Simulation summary

Crystal  Symmetry  Case  Theory  Volume [Å³ per atom]
cubic V$_7$Ge  Pm-3, No. 200  -  MS-PBEl  13.4
cubic AgCu$_4$Pd  F-43m, No. 216  -  DFT (LDA)  12.4
tetragonal Cd$_5$SSe$_3$Te  I4mm, No. 107  -  MACE-MPA-0 (machine-learned potential)  24.4
monoclinic ZnRhCa$_2$O$_6$  C2/m, No. 12  -  DFT (r2SCAN)  11.6
orthorhombic Ti$_4$GeN$_2$  Cmcm, No. 63  -  DFT (r2SCAN)  12.4
orthorhombic Nb$_5$TaP$_6$  Amm2, No. 38  (100)-plane biaxial strain: -1%  PET-MAD-S 1.6 (machine-learned potential)  15.7
orthorhombic Li$_3$AsSSe$_3$  Amm2, No. 38  Cm configuration, 42% heteroatomic pairs  DFT-PBEsol  22.8
rhombohedral PdNiSrSi  R3m, No. 160  -  WC  19.4